Simulation summary

Compound  Space group  Case  Theory  Remark  Result
Mg2ZrTiO6  P4mm  V substituting for Ti, 1 in 4  PBEsol+SOC  -  cell spin magnetic moment 1 μB; largest local magnetic moment (spin contribution) 0.916 μB; maximum magnitude of the site-projected orbital moment 0.026 μB
Ga2BaGe2  Cmcm  -  r2SCAN meta-GGA  -  cell volume per atom 24 Å³ per atom
Ni3PdN  C2/m  Vac_N^{×}, 30-site supercell, all Δμ = 0 relative to the elemental phases  N12  doubtful: it includes the strain energy of another functional's geometry  formation energy 0.0 eV
SnGa8Ca4Ge3  I4/mmm  -  OFR2  -  density of states within about 0.4 eV of the Fermi energy 0.437 states/eV per atom
AlPd6Ba2B  C2/m  -  HSE06 hybrid DFT  -  density of states within about 0.4 eV of the Fermi energy 0.300 states/eV per atom
W2NbTa  Fm-3m  W_Ta^{×}, 32-atom simulation cell  r2SCAN+SOC  -  density of states within about 0.4 eV of the Fermi energy 0.716 states/eV per atom
Ag2Au3(110) surface  P4/m  4.5 Å thick  EAM (force field)  -  surface formation energy 1.1 J/m2
Ga5AlP4Sb2  Cm  -  SOGGA  -  cell volume per atom 23 Å³ per atom